{"formula": "gaseous RuOBr2", "case": "name: dibromooxoruthenium", "xc": "PBE0-D3(BJ)//ωB97X-D3(BJ)", "remark": "a ground state's spin is unsure", "electronic energy of the triplet relative to the singlet [eV]": 0.06}
{"formula": "gaseous CuO⁻", "case": "singlet, anion of: copper monoxide", "xc": "B2GP-PLYP-D3(BJ)//ωB97X-D3(BJ)", "electronic energy of the triplet relative to the singlet [eV]": 0.83}